elementary step SiF4* + * → SiF3* + F* on TaSi2(10-12) with Si termination by rev-vdW-DF2 → Si-F distance in the transition state (breaking bond) 1.73 Å, magnitude of the transition state's imaginary frequency (rigid slab) 69 cm-1, net Bader charge on the adsorbate in the transition state -0.44 e, zero-point correction to the forward barrier -0.04 eV
SiF3CH3(ads) → SiF2CH3(ads) + F(ads) on the Mo(110) surface by rev-vdW-DF2 (remark: DFT didn't follow the whole path) → Si-F distance in the transition state (breaking bond) 1.69 Å, magnitude of the transition state's imaginary frequency (rigid slab) 83 cm-1, net Bader charge on the adsorbate in the transition state -0.53 e, zero-point correction to the forward barrier -0.04 eV
reaction SiF3(a) → SiF2(a) + F(a) on IrSi(011), Si termination, b < a < c axis convention by rev-vdW-DF2 → Si-F distance in the transition state (breaking bond) 1.93 Å, magnitude of the transition state's imaginary frequency (rigid slab) 56 cm-1, net Bader charge on the adsorbate in the transition state -0.13 e, zero-point correction to the forward barrier -0.03 eV
SiF2CH3_ads → SiFCH3_ads + F_ads step on the Ru/Si-terminated surface of CsCl-type RuSi(110) by rev-vdW-DF2 → Si-F distance in the transition state (breaking bond) 2.91 Å, magnitude of the transition state's imaginary frequency (rigid slab) 28 cm-1, net Bader charge on the adsorbate in the transition state -0.41 e, zero-point correction to the forward barrier -0.03 eV
elementary step SiFN(CH3)2* + * → SiN(CH3)2* + F* on NiSi2(111) with Si termination by rev-vdW-DF2 → Si-F distance in the transition state (breaking bond) 1.95 Å, magnitude of the transition state's imaginary frequency (rigid slab) 219 cm-1, net Bader charge on the adsorbate in the transition state -0.36 e, zero-point correction to the forward barrier -0.06 eV
SiH2F2* dissociation to SiH2F* and F* on C54-phase TiSi2(131) with mixed Si/Ti termination (indexed with a < b < c) by rev-vdW-DF2 → Si-F distance in the transition state (breaking bond) 2.27 Å, magnitude of the transition state's imaginary frequency (rigid slab) 142 cm-1, net Bader charge on the adsorbate in the transition state -0.95 e, zero-point correction to the forward barrier -0.04 eV
SiF3(ads) → SiF2(ads) + F(ads) on the Rh(211) surface by rev-vdW-DF2 → Si-F distance in the transition state (breaking bond) 2.34 Å, magnitude of the transition state's imaginary frequency (rigid slab) 217 cm-1, net Bader charge on the adsorbate in the transition state -0.19 e, zero-point correction to the forward barrier -0.05 eV
elementary step SiH2F2* + * → SiH2F* + F* on CoSi2(111) with Si termination by rev-vdW-DF2 → Si-F distance in the transition state (breaking bond) 1.82 Å, magnitude of the transition state's imaginary frequency (rigid slab) 173 cm-1, net Bader charge on the adsorbate in the transition state -0.36 e, zero-point correction to the forward barrier -0.04 eV
elementary step SiH2F2* → SiH2F* + F* on the Ni-terminated (100) surface of δ-Ni2Si (axes b < a < c) by rev-vdW-DF2 (remark: it probably has a faster way to split) → Si-F distance in the transition state (breaking bond) 2.02 Å, magnitude of the transition state's imaginary frequency (rigid slab) 145 cm-1, net Bader charge on the adsorbate in the transition state -0.49 e, zero-point correction to the forward barrier -0.04 eV